DFT results

1. platinum(110) [Fm-3m]/lutetium tantalate (010) [P2/c]: r2SCAN+rVV10 shortest distance across 2.07 Å, interface dipole 0.464 eV
2. diyttrium carbide (0001) [R-3m]/IGZO(11-20) [R3m]: r2SCAN+rVV10 shortest distance across 2.12 Å, interface dipole 0.0984 eV
3. Ru2B3(10-12) [P6_3/mmc]/Al5C3N(0001) [P6_3/mmc]: r2SCAN+rVV10 shortest distance across 1.50 Å, interface dipole 1.74 eV
4. molybdenum dioxide (100) [P4_2/mnm]/cadmium selenide (10-10) [P6_3mc]: r2SCAN+rVV10 shortest distance across 2.25 Å, interface dipole 0.720 eV
5. I41md NbP(103) on F-43m BeSe(110): r2SCAN+rVV10 shortest distance across 2.14 Å, interface dipole 0.263 eV
6. magnesium(10-10) [P6_3/mmc]/iron(II) fluoride (110) [P4_2/mnm], coincidence cell 3: r2SCAN+rVV10 shortest distance across 1.90 Å, interface dipole -0.548 eV
7. lanthanum niobate (110) [C2/c]/silicon(111) [Fd-3m], coincidence cell 2: r2SCAN+rVV10 shortest distance across 1.68 Å
8. calcium metaborate (001) [Pbcn]/cuprous oxide (110) [Pn-3m]: r2SCAN+rVV10 shortest distance across 1.88 Å